{"compound": "CHC* dissociation to CH* + C* on C49-TiSi2(021) (Si termination, a < c < b setting)", "method": "optB88-vdW//rev-vdW-DF2", "remark": "not checked against measurements", "surface reaction energy ΔE, each adsorbate in its own cell [eV]": -0.71}
{"compound": "CH3N(CH)CHCN(CH2)CH3* dissociation to CH3N(C)CHCN(CH2)CH3* + H* at the (0001) surface of cobalt", "method": "RPBE//rev-vdW-DF2", "remark": "not checked against measurements", "surface reaction energy ΔE, each adsorbate in its own cell [eV]": -0.57}
{"compound": "a-Si3N4 with 4.3 NH2/nm² and 4.3 NH/nm²", "system": "reaction N-H* + BCl3 → N-BCl2* + HCl, slab cell with a surface area of 1.16 nm²", "method": "HSE06-D3(BJ)//r2SCAN+rVV10", "remark": "not checked against measurements; its edge-sharing tetrahedra may be unusually reactive; one patch of a glass that a learned potential made; the slab has a lower form", "reaction energy between isolated reactants and isolated products [eV]": -0.67}
{"compound": "SiH3N(CH3)2* decomposition to N(CH3)2* + SiH3* on an Si-terminated IrSi(011) slab with axes labelled so that b < a < c", "method": "RPBE//rev-vdW-DF2", "remark": "not checked against measurements; a pose with a barely broken bond is lower", "surface reaction energy ΔE, each adsorbate in its own cell [eV]": -0.98}
{"compound": "the reaction SiCH3* + H* → CH4* + Si* on Si-terminated hexagonal MoSi2(10-11)", "method": "optB88-vdW//rev-vdW-DF2", "remark": "not checked against measurements", "surface reaction energy ΔE, each adsorbate in its own cell [eV]": 0.38}
{"compound": "acac* + CH3OH* → Hacac* + CH3O* on Mo(110)", "system": "Hacac: acetylacetone (enol), acac: acetylacetonate", "method": "r2SCAN+rVV10//rev-vdW-DF2", "remark": "not checked against measurements", "surface reaction energy ΔE, each adsorbate in its own cell [eV]": -0.41}
{"compound": "reaction Co(cyclo[CCHCHCHCH])(Cp)* → Co(Cp)* + cyclo[CCHCHCHCH]* on Co/Si-terminated CoSi(100)", "method": "rev-vdW-DF2", "remark": "this method puts whole depositions too far uphill", "surface reaction energy ΔE, each adsorbate in its own cell [eV]": -0.30}
{"compound": "CH3NH(ads) → CH2NH(ads) + H(ads) on Al-terminated Al3Ti(110)", "method": "r2SCAN+rVV10//rev-vdW-DF2", "remark": "not checked against measurements", "surface reaction energy ΔE, each adsorbate in its own cell [eV]": 0.94}
{"compound": "reaction RuO(PhEt)* → RuO* + PhEt* on Ru(10-15)", "system": "PhEt: ethylbenzene", "method": "RPBE//rev-vdW-DF2", "remark": "this method puts whole depositions too far uphill", "surface reaction energy ΔE, each adsorbate in its own cell [eV]": -0.41}
{"compound": "amorphous Al2O3 surface bearing 7.2 OH groups per nm²", "system": "reaction O-H* + AlMe2(OiPr) → O-AlMe(OiPr)* + CH4 (AlMe2(OiPr) = isopropoxodimethylaluminium) at a full inhibitor layer of aniline (bound by aniline + OH* → C6H6N* + H2O; 4.5 per nm²), less one molecule per cell,, slab cell with a surface area of 1.11 nm²", "method": "rev-vdW-DF2//r2SCAN+rVV10", "remark": "not checked against measurements; one patch of a glass that a learned potential made; other bonds change too; the slab has a lower form", "energy of the adsorbed products relative to the separated reactants [eV]": -1.05, "reaction energy between isolated reactants and isolated products [eV]": -2.17}
{"compound": "the reaction NHNH* → 2 NH* on N/Ti-terminated TiN(100)", "method": "RPBE//rev-vdW-DF2", "remark": "not checked against measurements", "surface reaction energy ΔE, each adsorbate in its own cell [eV]": -0.38}
{"compound": "SiF3* dissociation to SiF2* + F* at the (211) surface of iridium", "method": "optB88-vdW//rev-vdW-DF2", "remark": "not checked against measurements", "surface reaction energy ΔE, each adsorbate in its own cell [eV]": 0.47}